DFT results

aqueous conversion of [Hf(C3H2O4)(H2O)6]²⁺ (square antiprismatic, singlet, ligand bound by 2 carboxyl O) to [Hf(C3H3O4)(OH)(H2O)5]²⁺ (dodecahedral, singlet, ligand bound by 2 carboxyl O, protonated at carboxyl O), balanced by liquid water; ligand, in any protonation state: malonate / r2SCAN-D4/SMD//B3LYP-D4 with no outer waters (remark: not checked against measurements) / standard-state Gibbs free energy change (25 °C): 7.8 kJ/mol
amorphous In-Ga oxide (In:Ga = 2:1), O atom (bonded to 2 In and 2 Ga; 3.65 Å from the defect) at interstitial H (charge +1; as a hydroxyl; nearest metals In at 2.5 Å, In at 2.6 Å, Ga at 2.6 Å, In at 2.6 Å and In at 2.7 Å) / HSE06 on r2SCAN geometries (remark: such values missed their lab check; a learned potential made the glass) / ¹⁷O quadrupole coupling constant (C_Q): 2.73 MHz
hydrogenated amorphous SiCN with 21 atomic percent hydrogen (simulated as Si₄₆N₃₂C₂₆H₂₈), one Xe atom, migration bottleneck in a single cell, within a ring of 11 Si, 5 C and 6 N, nearest atom of the unperturbed glass 1.83 Å from the center, Xe–H the shortest contact at 2.49 Å / r2SCAN+rVV10 (remark: not checked against measurements; the glass is a bond-switching model; counted from a lower form of the glass) / bottleneck energy of the easiest diffusion path through the glass, relative to the most stable site: 1.82 eV
zb-Ga₀.₇₅Sc₀.₂₅N:B with B on 8.33% of cation sites, zero stress, one Ga₃₂Sc₁₂B₄N₄₈ special quasirandom structure (SQS) / LDA (remark: not checked against measurements) / total energy relative to the wurtzite structure: 37.3 meV per formula unit
Σ17 [11̄0](334) STGB of an fcc gold bicrystal / PBEsol (remark: not checked against measurements; a lower structure may exist; the work of separation may be too high; may depend on the cell's size) / work of separation, W_sep: 1.81 J/m2
amorphous Al₂O₃ surface at a coverage of 7.2 OH per nm², Cl atom (bonded to Ge; Cl-Ge 2.23 Å) of intact adsorbed GeCl4, adsorbed at a surface density of 0.90 × 10¹⁴ per cm² / r2SCAN ΔSCF on r2SCAN+rVV10 geometries (remark: not checked against measurements; one small patch, and a learned potential made the glass; the surface is metastable, as it has a lower form; a bond of the surface opens) / Cl 2p3/2 binding energy shift relative to Cl bonded to Ge in gas-phase GeCl₄: -2.74 eV / Cl 2p3/2 initial-state shift vs. Ge-bound Cl in GeCl₄(g): -1.73 eV / electronic relaxation part of the chlorine 2p3/2 XPS shift, referenced to Cl attached to Ge in GeCl₄ vapour: -1.01 eV
MgO(100) slab with 5.7 HBr per nm² adsorbed on its originally bare surface, 1.41 nm² surface cell / rev-vdW-DF2//r2SCAN+rVV10 (remark: a rebuilt layer, which a real surface needn't reach) / surface-modification-induced change in vacuum level relative to the electrostatic potential at the slab center: 2.56 eV
amorphous HfO₂ with 6.7 × 10¹⁴ F atoms/cm², reaction F* + aniline → NHPh* + HF, 1.19 nm² supercell, gas pressure 10 Pa / transition-state theory on HSE06-D3(BJ)//r2SCAN+rVV10 (remark: not checked against measurements; one patch of a glass that a learned potential made; the slab has a lower form) / −k_B d ln k_des/d(1/T) of the gaseous product at 250 °C: 1.00 eV / log10[k_des(product) (s⁻¹)] at 250 °C: 6.3